Compound; Symmetry; System; Method; Remark; Result
WSeTe; Cm; -; rVV10; -; highest zone-center phonon frequency of the computed cell 265.7 1/cm
YTeF; Pnma; same cell size and shape as YSeF; r²SCAN; -; highest zone-center phonon frequency of the computed cell 477.4 1/cm
Li2MnSnSe4; I-4; +3% biaxial strain in the (001) plane; HSE; -; "highest zone-center phonon frequency of the computed cell 332.0 1/cm; maximum local spin moment 4.544 μB; strain energy per atom 4.231 meV per atom; mean in-plane normal stress in the tension-positive convention 0.844 GPa"
ordered Al0.75In0.25Se2; Cm; -; PET-OMat-S+D3(BJ) (machine-learned potential); -; highest zone-center phonon frequency of the computed cell 352.6 1/cm
MgMnPt2; Pmmm; +2.25% uniaxial strain along [110], other dimensions held; PET-OMat-S (machine-learned potential); -; "highest zone-center phonon frequency of the computed cell 287.8 1/cm; strain energy per atom 5.389 meV per atom; tension-positive uniaxial stress 4.803 GPa"
SrCdC2N4; Cmcm; -; SevenNet-0 (machine-learned potential); -; highest zone-center phonon frequency of the computed cell 2225 1/cm
Nb2Co3Pd; C2; -; PET-OMat-S (machine-learned potential); -; highest zone-center phonon frequency of the computed cell 259.5 1/cm
Ga2GeSe; I-42d; -; HSE; -; highest zone-center phonon frequency of the computed cell 297.6 1/cm
SrCaTi2O6; R3; -; r²SCAN; -; "highest zone-center phonon frequency of the computed cell 723.8 1/cm; mixing energy relative to CaTiO3 and SrTiO3 in the R-3 structure 0.098 meV per atom"
Rh2As2SeS; Pm; -; GGA-PBEsol; -; "highest zone-center phonon frequency of the computed cell 354.1 1/cm; mixing energy relative to RhAsS and RhAsSe in the Pmn21 structure 11.36 meV per atom"
MgZn2CdTeSSe2; Pm; -; HSE; -; "highest zone-center phonon frequency of the computed cell 299.6 1/cm; mixing energy relative to MgZn2CdS2Se2 and MgZn2CdTe2Se2 in the Pm structure 19.84 meV per atom"
TaN; Pm-3m; -; PET-OMAD-S (machine-learned potential); -; highest zone-center phonon frequency of the computed cell 726.4 1/cm
rhombohedral BaTiO3; R3m; -; GGA-PBEsol; -; highest zone-center phonon frequency of the computed cell 767.8 1/cm
La2CrCoO6; R-3; -; MACE-MPA-0 (machine-learned potential); -; "highest zone-center phonon frequency of the computed cell 435.6 1/cm; mixing energy relative to LaCoO3 and LaCrO3 in the R-3c structure -0.654 meV per atom"
Ag2GaBTe4; I-4; -; GGA-PBEsol; -; "highest zone-center phonon frequency of the computed cell 492.4 1/cm; reciprocal of the direction-averaged inverse hole effective mass 0.182 m₀"
ordered Si0.75Ge0.25O2; P-4; -; r²SCAN; -; "highest zone-center phonon frequency of the computed cell 1157 1/cm; mixing energy relative to SiO2 and GeO2 in the I-42d structure 9.712 meV per atom"
ordered Rb0.2Cs0.8F; C2/m; -; GGA-PBEsol; -; highest zone-center phonon frequency of the computed cell 204.5 1/cm
Ba4Pd3PtTe4; C2; -; GGA-PBEsol; -; "highest zone-center phonon frequency of the computed cell 173.4 1/cm; mixing energy relative to BaPdTe and BaPtTe in the I41md structure 0.634 meV per atom"
AuAlSeS; Pma2; -; HSE06+D3; -; "highest zone-center phonon frequency of the computed cell 492.6 1/cm; mixing energy relative to AuAlS2 and AuAlSe2 in the Pccm structure 1.948 meV per atom"
ScZn2SbS5O; P1; -; r²SCAN; -; "highest zone-center phonon frequency of the computed cell 556.3 1/cm; mixing energy relative to ScZn2SbO6 and ScZn2SbS6 in the R3 structure 21.79 meV per atom"
Bi3SbS4O4; Amm2; -; r²SCAN; -; highest zone-center phonon frequency of the computed cell 520.8 1/cm
Al3InS6; Cm; -; GGA-PBEsol; -; "highest zone-center phonon frequency of the computed cell 514.3 1/cm; mixing energy relative to In2S3 and Al2S3 in the I41md structure -1.638 meV per atom"
Zn2SnGePAs3; P1; -; HSE; -; "highest zone-center phonon frequency of the computed cell 353.6 1/cm; mixing energy relative to Zn2Ge2PAs3 and Zn2Sn2PAs3 in the C2 structure 5.700 meV per atom"
Sr3CaS4; Pm-3m; -; SG4; -; "highest zone-center phonon frequency of the computed cell 231.9 1/cm; νH 0.232; isotropic aggregate VP 5.407 km/s; shear sound speed (polycrystalline) 3.195 km/s; Debye temperature from elastic constants 357.1 K"
CsRb5OTe2; Cm; -; r²SCAN; -; "highest zone-center phonon frequency of the computed cell 258.0 1/cm; mixing energy relative to Cs6OTe2 and Rb6OTe2 in the P-3m1 structure 3.755 meV per atom"
BaPb2V6O18; C2; -; MACE-MPA-0 (machine-learned potential); -; highest zone-center phonon frequency of the computed cell 943.7 1/cm
Cs2Mg2CuAgSe4; C2/m; -; HSE; -; highest zone-center phonon frequency of the computed cell 334.7 1/cm
AsSBr; P21/m; -; HSE06+D3; -; highest zone-center phonon frequency of the computed cell 382.2 1/cm
HfZn3; I4/mmm; -; PET-OMAD-S (machine-learned potential); -; highest zone-center phonon frequency of the computed cell 209.3 1/cm
CuCN2; Cmcm; on the lattice of NiCN2; r²SCAN; doubtful: the cells may be in different spin or electronic states, so their differences needn't come from the stated change; highest zone-center phonon frequency of the computed cell 1993 1/cm
Ti2AlC; R3m; -; MACE-MPA-0 (machine-learned potential); -; highest zone-center phonon frequency of the computed cell 637.0 1/cm
SiTe2; Ibam; -; r2SCAN+D3(BJ); -; highest zone-center phonon frequency of the computed cell 413.4 1/cm